First-principles data

## NiCu5 (C2/m), -1.5% biaxial strain in the (001) plane
DFT (PBE) results
average DOS within approximately ±0.2 eV of the Fermi level: 0.406 states/eV per atom

## Ga₂InN₃ (Cm, #8)
DFT (PBE) results
calculated VBM–CBM gap: 0.54 eV

## CuCo (Cmmm, #65)
WC results
average DOS within approximately ±0.2 eV of the Fermi level: 0.965 states/eV per atom
Fermi-surface average of vF: 3.361 10⁵ m/s
spin polarisation in the vicinity of the Fermi level: -66.64 %
largest on-site spin moment: 1.682 μB

## cubic TaPb₂ScO₆ (Fm3̄m, #225)
DFT (PBEsol) results
calculated smallest valence-to-conduction band gap at the same k-point: 2.475 eV

## Nb2O5 (P21/m), +2.4% uniaxial strain along [100]
optB88-vdW results
remark: doubtful
effective mass of electrons: 0.98 mₑ
experiment: Nb2O5 (α): electron mass 4 m_e (oxygen-deficient, n-type, Seebeck effect)

## ReMgSr₂S₆ (I4/m, #87)
DFT (PBE) results
average DOS within approximately ±0.2 eV of the Fermi level: 0.443 states/eV per atom
spin polarisation in the vicinity of the Fermi level: 46.22 %
largest on-site spin moment: 0.619 μB
energy per atom referenced to the Fm3̄m structure: -75.72 meV/atom

## TiFe₂PbO₆ (R3, #146), on the lattice of PbFe2SnO6
DFT (PBE) results
net spin moment: 0.00 Bohr magnetons per atom

## VNbN₂ (Pmma, #51), +0.5% biaxial strain in the (010) plane
DFT (PBE) results
mean atomic volume: 9.8 Å3/atom

## Zn₂HgCdTe₄ (Cm, #8)
DFT (PBE) results
lattice parameter along the a axis: 16.77 angstrom
lattice parameter b: 4.516 angstrom
lattice parameter c: 7.846 angstrom
volumetric mass density: 6.017 g/cm^3
avg. NN distance rNN: 2.731 angstrom
angle β between the conventional lattice vectors a and c: 117.6 degrees

## hexagonal Ge2Sb2Te5 (P-3m1)
DFT (PBE) results
remark: doubtful: the k-points may have missed a band edge, or a crossing of bands
calculated VBM–CBM gap: 0.22 eV
experiment: optical gap 0.5 eV (hexagonal)

## SnSSe (P-6m2)
r2SCAN meta-GGA results
average DOS within approximately ±0.2 eV of the Fermi level: 0.363 states/eV per atom

## TlRbAu2O4 (Amm2)
MACE-MPA-0+D3(BJ) (machine-learned potential) results
remark: doubtful: it relaxed to a cell whose proportions differ from the given one's by over 8%
lowest optical-branch frequency at the BZ center (negative for an imaginary mode): 39.67 cm-1

## InB₇N₈ (Cmm2, #35)
rev-vdW-DF2 results
mean atomic volume: 9.8 Å3/atom

## NbLuO₄ (P2₁, #4)
DFT (PBEsol) results
Debye temperature ΘD from the average sound velocity: 478.4 K

## 24R-SiC (R3m), +1.5% uniaxial strain along [0001]
Tersoff (force field) results
elastic strain energy: 3.428 meV/atom
σ_uniaxial (tensile > 0): 7.424 GPa

## ZrSi2O6 (C2)
PBE0@PBE results
calculated VBM–CBM gap: 7.76 eV